DFT results

## Y8AsP4S3 (No. 166)
r2SCAN results
Y 4d projected DOS at the Fermi level (states/eV per Y atom): 0.45
As 4s projected DOS at the Fermi level (states/eV per As atom): 0.002
As 4p projected DOS at the Fermi level (states/eV per As atom): 0.088
P 3p projected DOS at the Fermi level (states/eV per P atom): 0.073
S 3p projected DOS at the Fermi level (states/eV per S atom): 0.065

## YAu2Al2 (No. 129)
r2SCAN results
Y 4d projected DOS at the Fermi level (states/eV per Y atom): 0.82
Au 5d projected DOS at the Fermi level (states/eV per Au atom): 0.089
Al 3p projected DOS at the Fermi level (states/eV per Al atom): 0.36

## ordered Hf1.5Zr0.5N (No. 12)
r2SCAN results
Hf 5d projected DOS at the Fermi level (states/eV per Hf atom): 0.89
Zr 4d projected DOS at the Fermi level (states/eV per Zr atom): 0.98
N 2p projected DOS at the Fermi level (states/eV per N atom): 0.13

## Sr7Nb6O21 (R-3)
r2SCAN results
Sr 4d projected DOS at the Fermi level (states/eV per Sr atom): 0.013
Nb 4d projected DOS at the Fermi level (states/eV per Nb atom): 0.55
O 2p projected DOS at the Fermi level (states/eV per O atom): 0.027

## La2Fe2Ge2N (C2/m)
r2SCAN results
La 5d projected DOS at the Fermi level (states/eV per La atom): 0.49
La 4f projected DOS at the Fermi level (states/eV per La atom): 0.054
Fe 3d projected DOS at the Fermi level (states/eV per Fe atom): 0.48
Ge 4s projected DOS at the Fermi level (states/eV per Ge atom): 0.011
Ge 4p projected DOS at the Fermi level (states/eV per Ge atom): 0.17
N 2p projected DOS at the Fermi level (states/eV per N atom): 0.058

## HfPdAuIn (No. 216)
r2SCAN results
Hf 5d projected DOS at the Fermi level (states/eV per Hf atom): 0.78
Pd 4d projected DOS at the Fermi level (states/eV per Pd atom): 0.20
Au 5d projected DOS at the Fermi level (states/eV per Au atom): 0.11
In 5s projected DOS at the Fermi level (states/eV per In atom): 0.024
In 5p projected DOS at the Fermi level (states/eV per In atom): 0.29

## Pd2SnBi (No. 59)
r2SCAN results
Pd 4d projected DOS at the Fermi level (states/eV per Pd atom): 0.31
Sn 5s projected DOS at the Fermi level (states/eV per Sn atom): 0.095
Sn 5p projected DOS at the Fermi level (states/eV per Sn atom): 0.48
Bi 6s projected DOS at the Fermi level (states/eV per Bi atom): 0.056
Bi 6p projected DOS at the Fermi level (states/eV per Bi atom): 0.52

## Mg3Ir2P2 (No. 63)
r2SCAN results
Ir 5d projected DOS at the Fermi level (states/eV per Ir atom): 0.34
P 3p projected DOS at the Fermi level (states/eV per P atom): 0.24

## Y2AgZnAs2O2 (No. 115)
r2SCAN results
Y 4d projected DOS at the Fermi level (states/eV per Y atom): 0.057
Ag 4d projected DOS at the Fermi level (states/eV per Ag atom): 0.12
Zn 3d projected DOS at the Fermi level (states/eV per Zn atom): 0.014
As 4s projected DOS at the Fermi level (states/eV per As atom): 0.010
As 4p projected DOS at the Fermi level (states/eV per As atom): 0.53
O 2p projected DOS at the Fermi level (states/eV per O atom): 0.019

## Hf3Mn2Ga4 (C2/m)
r2SCAN results
Hf 5d projected DOS at the Fermi level (states/eV per Hf atom): 0.61
Mn 3d projected DOS at the Fermi level (states/eV per Mn atom): 0.61
Ga 4s projected DOS at the Fermi level (states/eV per Ga atom): 0.018
Ga 4p projected DOS at the Fermi level (states/eV per Ga atom): 0.17

## HfNi4Si2 (No. 136)
r2SCAN results
Hf 5d projected DOS at the Fermi level (states/eV per Hf atom): 0.78
Ni 3d projected DOS at the Fermi level (states/eV per Ni atom): 0.67
Si 3p projected DOS at the Fermi level (states/eV per Si atom): 0.34

## rock-salt HgTe (Fm-3m)
r2SCAN+rVV10 results
Hg 5d projected DOS at the Fermi level (states/eV per Hg atom): 0.081
Te 5s projected DOS at the Fermi level (states/eV per Te atom): 0.007
Te 5p projected DOS at the Fermi level (states/eV per Te atom): 0.96

## Sc3CrPd12 (No. 123)
r2SCAN results
Sc 3d projected DOS at the Fermi level (states/eV per Sc atom): 0.36
Cr 3d projected DOS at the Fermi level (states/eV per Cr atom): 1.39
Pd 4d projected DOS at the Fermi level (states/eV per Pd atom): 0.58

## NbNiZn (No. 194)
r2SCAN results
Nb 4d projected DOS at the Fermi level (states/eV per Nb atom): 0.58
Ni 3d projected DOS at the Fermi level (states/eV per Ni atom): 0.25
Zn 3d projected DOS at the Fermi level (states/eV per Zn atom): 0.011

## CaNi7O12 (No. 204)
r2SCAN+U results
Ca 3d projected DOS at the Fermi level (states/eV per Ca atom): 0.007
Ni 3d projected DOS at the Fermi level (states/eV per Ni atom): 0.13
O 2p projected DOS at the Fermi level (states/eV per O atom): 0.17

## Zr8Cu (No. 139)
r2SCAN results
Zr 4d projected DOS at the Fermi level (states/eV per Zr atom): 1.16
Cu 3d projected DOS at the Fermi level (states/eV per Cu atom): 0.14

## Y2ZrPd9 (No. 123)
r2SCAN results
Y 4d projected DOS at the Fermi level (states/eV per Y atom): 0.32
Zr 4d projected DOS at the Fermi level (states/eV per Zr atom): 0.45
Pd 4d projected DOS at the Fermi level (states/eV per Pd atom): 0.063

## Ni4Pt5 (No. 139)
r2SCAN results
Ni 3d projected DOS at the Fermi level (states/eV per Ni atom): 1.55
Pt 5d projected DOS at the Fermi level (states/eV per Pt atom): 0.75

## La3Cu4Ag2 (C2/m)
r2SCAN results
La 5d projected DOS at the Fermi level (states/eV per La atom): 1.05
La 4f projected DOS at the Fermi level (states/eV per La atom): 0.13
Cu 3d projected DOS at the Fermi level (states/eV per Cu atom): 0.065
Ag 4d projected DOS at the Fermi level (states/eV per Ag atom): 0.037

## Hf2VPd (No. 123)
r2SCAN results
Hf 5d projected DOS at the Fermi level (states/eV per Hf atom): 0.84
V 3d projected DOS at the Fermi level (states/eV per V atom): 0.86
Pd 4d projected DOS at the Fermi level (states/eV per Pd atom): 0.25

## TiFeSn (No. 62)
r2SCAN results
Ti 3d projected DOS at the Fermi level (states/eV per Ti atom): 0.60
Fe 3d projected DOS at the Fermi level (states/eV per Fe atom): 0.40
Sn 5s projected DOS at the Fermi level (states/eV per Sn atom): 0.005
Sn 5p projected DOS at the Fermi level (states/eV per Sn atom): 0.10

## TiTaInC (No. 164)
r2SCAN results
Ti 3d projected DOS at the Fermi level (states/eV per Ti atom): 0.38
Ta 5d projected DOS at the Fermi level (states/eV per Ta atom): 0.67
In 5s projected DOS at the Fermi level (states/eV per In atom): 0.009
In 5p projected DOS at the Fermi level (states/eV per In atom): 0.088
C 2p projected DOS at the Fermi level (states/eV per C atom): 0.035

## ZrNiSb (No. 187)
r2SCAN results
Zr 4d projected DOS at the Fermi level (states/eV per Zr atom): 1.35
Ni 3d projected DOS at the Fermi level (states/eV per Ni atom): 0.62
Sb 5s projected DOS at the Fermi level (states/eV per Sb atom): 0.011
Sb 5p projected DOS at the Fermi level (states/eV per Sb atom): 0.099

## Y2IrSi2 (C2/m)
r2SCAN results
Y 4d projected DOS at the Fermi level (states/eV per Y atom): 0.45
Ir 5d projected DOS at the Fermi level (states/eV per Ir atom): 0.42
Si 3p projected DOS at the Fermi level (states/eV per Si atom): 0.17

## Zr6RhZn (No. 148)
r2SCAN results
Zr 4d projected DOS at the Fermi level (states/eV per Zr atom): 1.20
Rh 4d projected DOS at the Fermi level (states/eV per Rh atom): 0.43
Zn 3d projected DOS at the Fermi level (states/eV per Zn atom): 0.030

## Ni3P2 (No. 12)
r2SCAN results
Ni 3d projected DOS at the Fermi level (states/eV per Ni atom): 0.48
P 3p projected DOS at the Fermi level (states/eV per P atom): 0.27

## AgIr5S8 (No. 216)
r2SCAN results
Ag 4d projected DOS at the Fermi level (states/eV per Ag atom): 0.15
Ir 5d projected DOS at the Fermi level (states/eV per Ir atom): 0.51
S 3p projected DOS at the Fermi level (states/eV per S atom): 0.34

## WRh2 (No. 62)
r2SCAN results
W 5d projected DOS at the Fermi level (states/eV per W atom): 0.45
Rh 4d projected DOS at the Fermi level (states/eV per Rh atom): 0.42

## BaLa3In4 (No. 51)
r2SCAN results
Ba 5d projected DOS at the Fermi level (states/eV per Ba atom): 0.49
La 5d projected DOS at the Fermi level (states/eV per La atom): 0.70
La 4f projected DOS at the Fermi level (states/eV per La atom): 0.072
In 5s projected DOS at the Fermi level (states/eV per In atom): 0.040
In 5p projected DOS at the Fermi level (states/eV per In atom): 0.29

## La5Sn2 (No. 15)
r2SCAN results
La 5d projected DOS at the Fermi level (states/eV per La atom): 1.08
La 4f projected DOS at the Fermi level (states/eV per La atom): 0.11
Sn 5s projected DOS at the Fermi level (states/eV per Sn atom): 0.019
Sn 5p projected DOS at the Fermi level (states/eV per Sn atom): 0.25

## Mg14TiCu (P-6m2)
r2SCAN results
Ti 3d projected DOS at the Fermi level (states/eV per Ti atom): 1.77
Cu 3d projected DOS at the Fermi level (states/eV per Cu atom): 0.049

## Ti2PdC (P63/mmc)
r2SCAN results
Ti 3d projected DOS at the Fermi level (states/eV per Ti atom): 1.16
Pd 4d projected DOS at the Fermi level (states/eV per Pd atom): 0.27
C 2p projected DOS at the Fermi level (states/eV per C atom): 0.11